Task: estimate the hybrid DFT (HSE06) result for orthorhombic Ga3AlP3As (space group Pmm2).
Answer: calculated direct band gap 2.196 eV

Q: What does vdW-DF give for trigonal intermetallic HfV2Rh9 (space group P-3m1) ((0001) plane strained biaxially by +1.6%, remaining dimensions unchanged)?
A: The D(E) averaged from about 0.4 eV below to about 0.4 eV above EF is 0.804 states/eV per atom.

Q: What does DFT (LDA) give for rhombohedral cesium rubidium tin oxide (CsRbSn2O3) (space group R-3m)?
A: The volume per atom is 23 Å³ per atom.

Q: What does SevenNet-l3i5+D3(BJ) (machine-learned potential) give for monoclinic zirconium tin sulfide (Zr2SnS6) (space group C2/m)?
A: The formation enthalpy is -1.2 eV per atom.

Q: What does DFT (LDA) give for Ca3Fe2PbO9 (space group P-3m1)?
A: The D(E) averaged from about 0.4 eV below to about 0.4 eV above EF is 0.297 states/eV per atom, the near-EF spin polarization is -68.06 % and the largest on-site spin moment is 2.200 μB.

Task: estimate the TASK result for SnPb4Se2Te3 (space group R3m).
Answer: calculated band gap 1.0 eV

Task: estimate the MACE-MPA-0 (machine-learned potential) result for tetragonal intermetallic Ag2GaSn (space group P4/mmm).
Answer: frequency of the lowest Γ-point optical mode (negative values denote imaginary frequencies) 43.54 1/cm

Task: estimate the DFT (PBEsol) result for monoclinic intermetallic Rh3PtGa2 (space group P2/m) (biaxially strained by +1% in the (001) plane) (remark: without LO-TO splitting).
Answer: highest phonon wavenumber at q = 0 (without LO–TO splitting) 247 1/cm

Task: estimate the DFT (r2SCAN) result for tetragonal intermetallic Ta3Nb2 (space group I4/mmm).
Answer: calculated band gap 0.0 eV

Q: What does r²SCAN+rVV10 give for moganite (silicon(IV) oxide) ((100) plane strained biaxially by +3%, remaining dimensions unchanged)?
A: The elastic strain energy is 4.578 meV/atom and the mean in-plane stress σ∥ (positive = tensile) is 1.840 GPa.

Task: estimate the DFT (r2SCAN) result for trigonal cesium yttrium cadmium iodide (CsYCdI6) (space group P312).
Answer: mass per unit volume 3.972 g/cm^3, mean nearest-neighbour distance 3.113 Å, a 7.762 Å, lattice parameter c 8.778 Å and mean I-site bond distance (CN = 2) 3.027 Å

Q: What does hybrid DFT (HSE06) give for tetragonal Tl2ZrBr5I (space group I4mm)?
A: The formation enthalpy is -1.3 eV per atom.

Task: estimate the DFT (r2SCAN) result for tetragonal intermetallic W5Mo4 (space group I4/mmm) (biaxially strained by -3% in the (100) plane).
Answer: D(E) averaged from about 0.2 eV below to about 0.2 eV above EF 0.483 states/eV per atom, elastic strain energy 55.70 meV/atom and mean in-plane stress σ∥ (positive = tensile) -19.28 GPa

Q: What does hybrid DFT (HSE06) give for tetragonal calcium gallium phosphide (CaGaP) (space group P4/nmm)?
A: The calculated band gap is 0.0 eV.

Task: estimate the DFT (r2SCAN) result for monoclinic Ca2SnGeSe4 (space group P2/m) (remark: without LO-TO splitting).
Answer: highest phonon wavenumber at q = 0 (without LO–TO splitting) 220 1/cm

Q: What does GFN1-xTB (tight binding) give for cubic intermetallic Ir7Cu (space group Fm-3m)?
A: The volume per atom is 15 Å³ per atom.

Q: What does rVV10 give for tetragonal ZrTe (zirconium monotelluride) (space group P4/nmm) (biaxially strained by -2.4% in the (001) plane) (remark: doubtful)?
A: The elastic strain energy is 18.40 meV/atom.

Task: estimate the DFT (r2SCAN) result for BaCuNiGa (space group R3m).
Answer: D(E) averaged from about 0.2 eV below to about 0.2 eV above EF 0.701 states/eV per atom, average Fermi velocity 4.195 10⁵ m/s, intraband plasma frequency ωp (isotropic average) 4.438 eV, unscreened plasma energy in the basal plane 5.090 eV, c-axis Drude plasma frequency 2.695 eV and bulk resistivity × MFP, directional mean 12.93 10⁻¹⁶ Ω m²

Q: What does DFT (PBEsol) give for trigonal intermetallic Ca3Au2 (space group P-3m1)?
A: The B0 is 42 GPa.

Task: estimate the PET-MAD-S 1.6 (machine-learned potential) result for monoclinic mercury tin zinc telluride (HgSnZn2Te4) (space group C2/m) (remark: without LO-TO splitting).
Answer: highest phonon wavenumber at q = 0 (without LO–TO splitting) 143 1/cm

Q: What does PET-MAD-S 1.6 (machine-learned potential) give for tetragonal molybdenum digermanide (remark: without LO-TO splitting)?
A: The highest phonon wavenumber at q = 0 (without LO–TO splitting) is 252 1/cm.

Task: estimate the hybrid DFT (HSE06) result for tetragonal intermetallic HfTi3Zn2 (space group P4mm) (remark: doubtful: it includes the strain energy of another functional's geometry).
Answer: formation enthalpy -0.2 eV per atom

Task: estimate the DFT (r2SCAN) result for InGa6As5Sb2 (space group Imm2) (at 3 GPa).
Answer: a 4.083 Å, lattice parameter b 4.092 Å, lattice parameter c 40.47 Å, mass per unit volume 5.654 g/cm^3, mean nearest-neighbour distance 2.484 Å and minimum first-shell coordination distance d_min of Ga 2.444 Å

Q: What does DFT (r2SCAN) give for orthorhombic TaC (tantalum(IV) carbide) (space group Cmcm) (using the TaB cell parameters) (remark: without LO-TO splitting)?
A: The highest phonon wavenumber at q = 0 (without LO–TO splitting) is 591 1/cm.